First-principles data

tetragonal potassium manganese phosphide (KMn4P3) (P4/mmm) by hybrid DFT (HSE06) → computed minimum direct energy gap 1.10 eV
monoclinic lithium manganese(III) oxide (P21/c) by r²SCAN+U → volumetric mass density 4.36 g/cm3, energy relative to competing phases -37 meV/atom [measured: LiMnO2 (orthorhombic, Pmmn): density = 4.2 g/cm³]